{"formula": "(10-10) YPd2Sn surface", "sg": "P63/mmc", "case": "3.9-Å-thick slab", "xc": "r2SCAN+SOC", "surface formation energy [J m⁻²]": 1.58}
{"formula": "(010) Pb4SnSe2Te3 surface", "sg": "Imm2", "case": "9.5-Å-thick slab", "xc": "MACE-MPA-0 (machine-learned potential)", "surface formation energy [J m⁻²]": 0.18}
{"formula": "(100) NiS2 surface", "sg": "Pnnm", "case": "18.1-Å-thick slab", "xc": "HSE", "remark": "doubtful: it includes the strain energy of another functional's geometry", "surface formation energy [J m⁻²]": 0.47}
{"formula": "(100) Fe2NiAs surface", "sg": "I4/mmm", "case": "7.0-Å-thick slab", "xc": "PET-OMat-S (machine-learned potential)", "surface formation energy [J m⁻²]": 1.57}
{"formula": "Pb3SSe2", "sg": "P21/m", "case": "(010) surface, 4.3 Å film", "xc": "r²SCAN", "surface formation energy [J m⁻²]": 0.22}
{"formula": "(010) PbCd2SeTe2 surface", "sg": "Cm", "case": "11.3-Å-thick slab", "xc": "LDA", "remark": "doubtful: it includes the strain energy of another functional's geometry", "surface formation energy [J m⁻²]": 0.31}
{"formula": "(010) Ga2AlNAs2 surface", "sg": "Cm", "case": "5.6-Å-thick slab", "xc": "HSE", "remark": "doubtful: it includes the strain energy of another functional's geometry", "surface formation energy [J m⁻²]": 0.72}
{"formula": "ZrRhAs", "sg": "F-43m", "case": "(110) surface, 6.4 Å film", "xc": "WC", "remark": "doubtful: it includes the strain energy of another functional's geometry", "surface formation energy [J m⁻²]": 1.94}
{"formula": "(10-11) Ti2Se3 surface", "sg": "R-3c", "case": "7.8-Å-thick slab", "xc": "HSE", "remark": "doubtful: it includes the strain energy of another functional's geometry", "surface formation energy [J m⁻²]": 0.93}
{"formula": "(11-20) BiGaTeO6 surface", "sg": "P312", "case": "10.4-Å-thick slab", "xc": "HSE", "surface formation energy [J m⁻²]": 1.04}
{"formula": "Ir2ZnGa", "sg": "P4/mmm", "case": "(110) surface, 8.5 Å film", "xc": "HSE", "remark": "doubtful: it includes the strain energy of another functional's geometry", "surface formation energy [J m⁻²]": 2.10}
{"formula": "(010) Al6PAs5 surface", "sg": "Cm", "case": "12.0-Å-thick slab", "xc": "GGA-PBEsol", "surface formation energy [J m⁻²]": 0.82}
{"formula": "(110) AuCuSi surface", "sg": "F-43m", "case": "10.1-Å-thick slab", "xc": "vdW-DF3-opt1", "surface formation energy [J m⁻²]": 1.10}
{"formula": "(110) MgMo4Ir5 surface", "sg": "P4/mmm", "case": "5.9-Å-thick slab", "xc": "r²SCAN", "surface formation energy [J m⁻²]": 3.09}
{"formula": "(11-20) ScAgTe2 surface", "sg": "R3m", "case": "6.3-Å-thick slab", "xc": "r2SCAN+rVV10+SOC", "remark": "doubtful: it includes the strain energy of another functional's geometry", "surface formation energy [J m⁻²]": 0.55}
{"formula": "(101) Nb5Mo4 surface", "sg": "I4/mmm", "case": "12.1-Å-thick slab", "xc": "BEEF-vdW", "remark": "doubtful: it includes the strain energy of another functional's geometry", "surface formation energy [J m⁻²]": 2.92}
{"formula": "(110) NbRhAu surface", "sg": "I4mm", "case": "9.5-Å-thick slab", "xc": "PET-MAD-S 1.6 (machine-learned potential)", "surface formation energy [J m⁻²]": 1.78}
{"formula": "(010) FeIr5 surface", "sg": "Cm", "case": "4.1-Å-thick slab", "xc": "HSE", "remark": "doubtful: it includes the strain energy of another functional's geometry", "surface formation energy [J m⁻²]": 2.90}
{"formula": "(110) Mg3ScNi4 surface", "sg": "P4/mmm", "case": "8.7-Å-thick slab", "xc": "GAM", "remark": "doubtful: it includes the strain energy of another functional's geometry", "surface formation energy [J m⁻²]": 1.47}
{"formula": "(10-10) KCrS2 surface", "sg": "P-3m1", "case": "9.3-Å-thick slab", "xc": "GGA-PBEsol", "surface formation energy [J m⁻²]": 0.50}
{"formula": "(101) Ti3Fe2Ga surface", "sg": "P4/mmm", "case": "8.3-Å-thick slab", "xc": "mBEEF", "remark": "doubtful: it includes the strain energy of another functional's geometry", "surface formation energy [J m⁻²]": 2.31}
{"formula": "(11-20) RuCoNi2 surface", "sg": "P-6m2", "case": "5.1-Å-thick slab", "xc": "GGA-PBEsol", "surface formation energy [J m⁻²]": 2.86}
{"formula": "(311) NbRh3 surface", "sg": "Pm-3m", "case": "7.0-Å-thick slab", "xc": "PET-OMat-S (machine-learned potential)", "surface formation energy [J m⁻²]": 2.57}
{"formula": "(010) MgPt2Si2 surface", "sg": "C2/m", "case": "13.7-Å-thick slab", "xc": "r²SCAN", "surface formation energy [J m⁻²]": 2.06}
{"formula": "La2AsSe", "sg": "I41/amd", "case": "(001) surface, 12.1 Å film", "xc": "HSE", "remark": "doubtful: it includes the strain energy of another functional's geometry", "surface formation energy [J m⁻²]": 0.59}
{"formula": "ZrTi2Nb6", "sg": "C2/m", "case": "(010) surface, 6.9 Å film", "xc": "HSE12s", "remark": "doubtful: it includes the strain energy of another functional's geometry", "surface formation energy [J m⁻²]": 2.07}
{"formula": "(100) SrPdAgSi2 surface", "sg": "I-4m2", "case": "8.7-Å-thick slab", "xc": "GGA-PBEsol", "surface formation energy [J m⁻²]": 1.11}
{"formula": "(11-20) BaAgZn2 surface", "sg": "R-3m", "case": "9.0-Å-thick slab", "xc": "HISS+SOC", "remark": "doubtful: it includes the strain energy of another functional's geometry", "surface formation energy [J m⁻²]": 0.65}
{"formula": "TaMo5", "sg": "P-3m1", "case": "(11-20) surface, 4.5 Å film", "xc": "HSE", "remark": "doubtful: it includes the strain energy of another functional's geometry", "surface formation energy [J m⁻²]": 3.14}
{"formula": "AuAgIn4", "sg": "P4/mmm", "case": "(101) surface, 15.1 Å film", "xc": "HSE", "remark": "doubtful: it includes the strain energy of another functional's geometry", "surface formation energy [J m⁻²]": 0.62}
{"formula": "(010) Nb3WMo6 surface", "sg": "P21/m", "case": "8.9-Å-thick slab", "xc": "r²SCAN", "surface formation energy [J m⁻²]": 2.90}
{"formula": "YPdGe2", "sg": "Cmcm", "case": "(001) surface, 4.3 Å film", "xc": "r²SCAN", "surface formation energy [J m⁻²]": 1.05}